We ran r²SCAN on trigonal Pd₃AgCuAu₃In₄ [#156] (remark: doubtful: the cell and its end members may not have kept one structure) and found that its energy of mixing from Pd3AgCu4In4 and Pd3AgAu4In4 in the P3m1 structure is -4.853 meV/atom.